Task: estimate the LAK result for Na2MoO4 in Fd-3m (+1% uniaxial strain along [001]).
Answer: energy relative to the unstrained cell 0.416 meV/atom and uniaxial stress, positive in tension 1.049 GPa

Task: estimate the PBE result for KNaGeF₆ in F4̄3m, no. 216 (-1% biaxial strain in the (001) plane).
Answer: energy relative to the unstrained cell 0.917 meV/atom and mean in-plane stress, positive in tension -0.751 GPa

Task: estimate the MACE-MPA-0 (machine-learned potential) result for MgZnS2 in Cm (+1.2% biaxial strain in the (001) plane).
Answer: energy relative to the unstrained cell 2.162 meV/atom and mean in-plane stress, positive in tension 1.310 GPa

Q: What does SevenNet-0 (machine-learned potential) give for Pt₃NiGe₂Si₂ in Pm, no. 6 (+3.6% uniaxial strain along [010])?
A: The energy relative to the unstrained cell is 1.848 meV/atom and the uniaxial stress, positive in tension is 1.159 GPa.

Task: estimate the EAM (force field) result for Fe₃PdNi₂ intermetallic in C2/m, no. 12 (-1% biaxial strain in the (001) plane).
Answer: energy relative to the unstrained cell 1.964 meV/atom and mean in-plane stress, positive in tension -2.654 GPa

Task: estimate the PBE result for Li2PdH4 in I4/mmm (-3% biaxial strain in the (001) plane).
Answer: energy relative to the unstrained cell 5.614 meV/atom and mean in-plane stress, positive in tension -3.050 GPa

Task: estimate the MACE-MPA-0 (machine-learned potential) result for LaBi₃O₈ (lanthanum bismuth oxide) in Cm, no. 8 (+3% biaxial strain in the (100) plane).
Answer: energy relative to the unstrained cell 13.99 meV/atom and mean in-plane stress, positive in tension 4.326 GPa

Task: estimate the r²SCAN result for Hf₂ZrNbO₈ (hafnium zirconium niobium oxide) in P4̄m2, no. 115 (-1.5% uniaxial strain along [110]).
Answer: energy relative to the unstrained cell 3.356 meV/atom and uniaxial stress, positive in tension -6.349 GPa

Q: What does PBEsol give for Sc₅GaN₆ (scandium gallium nitride) in P4/mmm, no. 123 (-2% biaxial strain in the (001) plane)?
A: The energy relative to the unstrained cell is 13.14 meV/atom and the mean in-plane stress, positive in tension is -9.916 GPa.

Q: What does LDA give for SnPb2SiGe4 in Amm2 (+1.5% biaxial strain in the (010) plane)?
A: The energy relative to the unstrained cell is 4.252 meV/atom and the mean in-plane stress, positive in tension is 1.685 GPa.

Task: estimate the PET-OMat-S (machine-learned potential) result for a 2D form of Mo₂S₃Se (+2.4% biaxial strain in its plane).
Answer: energy relative to the unstrained cell 15.68 meV/atom and mean in-plane stress, positive in tension 3.358 N/m

Task: estimate the CHGNet 0.3.0 (machine-learned potential) result for Ga₂AsSb in Pmm2, no. 25 (+1% biaxial strain in the (001) plane).
Answer: energy relative to the unstrained cell 0.483 meV/atom and mean in-plane stress, positive in tension 0.281 GPa

Task: estimate the PBEsol result for Ga3Al3P4As2 in Pmm2 (+1% uniaxial strain along [010]).
Answer: energy relative to the unstrained cell 0.783 meV/atom and uniaxial stress, positive in tension 1.178 GPa

Task: estimate the PET-OMat-S (machine-learned potential) result for a sheet of Mg2SnBr6 (+0.8% biaxial strain in its plane).
Answer: energy relative to the unstrained cell 0.630 meV/atom and mean in-plane stress, positive in tension 0.261 N/m

Q: What does LDA give for Mg₂SnGeO₆ in R3, no. 146 (+4.5% shear strain between [1-100] and [0001])?
A: The energy relative to the unstrained cell is 5.457 meV/atom and the shear stress is 3.692 GPa.

Task: estimate the PBEsol result for stannite Cu₂ZnGeSe₄ (+1.5% biaxial strain in the (001) plane).
Answer: energy relative to the unstrained cell 2.180 meV/atom and mean in-plane stress, positive in tension 1.111 GPa